Computed values

compound  symmetry  system  method  root-mean-square displacement of O along one axis at 298 K by r2SCAN [Å]
orthorhombic lanthanum indate  -  element: O  r²SCAN, harmonic  0.091
Y4Al2O  I4/mmm  element: O  r²SCAN, harmonic  0.128
wakefieldite (yttrium orthovanadate)  -  element: O  r²SCAN, harmonic  0.096